First-principles data

| crystal | symmetry | case | theory | remark | E_surf [J m-2] |
|---|---|---|---|---|---|
| Ag2CdGeS4 | I-4 | (101) surface | r²SCAN+rVV10 | - | 0.51 |
| delta-strontium metasilicate(10-1) surface | - | - | r²SCAN | - | 0.84 |
| monoclinic Y3Hf2N4(201) surface | C2/m | - | r²SCAN | - | 1.59 |
| orthorhombic Hf2ZrN4(301) surface | Pnma | - | r²SCAN+rVV10 | may be polar | 2.14 |
| V5Si3N | P63/mcm | (21-32) surface | r²SCAN | - | 2.49 |
| CuCd2GaS4 | Cm | (010) surface | r²SCAN | - | 0.34 |
| Y3AsSe2 | Immm | (103) surface | r²SCAN | - | 0.64 |
| Mg2Si2Sb3P | C2 | (10-1) surface | r²SCAN | may be polar | 0.67 |
| La2MgMnO6 | P21/c | (010) surface | r²SCAN+U | - | 1.46 |
| tetragonal TlCu4S3(102) surface | P4/mmm | - | r²SCAN | - | 0.26 |
| orthorhombic Sc4BiS2(130) surface | Cmcm | - | r²SCAN | - | 0.73 |
| Na3Ag4Sb4 | Immm | (101) surface | r²SCAN+rVV10 | - | 0.64 |